Simulation summary

HSE06 hybrid DFT gives a vacancy on the Ge site near the interface of SiO2 and relaxed Si0.25Ge0.75 (001) (d_int = 4.7 Å in Si0.25Ge0.75 (interface #2), 1NN shell: 3 Ge, 1 Si) (remark: one site in one model; this method missed its lab check) an isotropic Ge-73 hyperfine coupling of the atom with the most spin (charge state -1) of -112.4 MHz.